V_O+F near the SiO₂/Si₀.₇₅Ge₀.₂₅(001) interface, with the Si₀.₇₅Ge₀.₂₅ strained to Si, within non-crystalline SiO₂, 5.6 Å from interface no. 1 by HISS (remark: one site in one model; the same calculation in HSE06 missed its lab check) => (+1/0) charge transition level above the VBM of Si₀.₇₅Ge₀.₂₅ 0.90 eV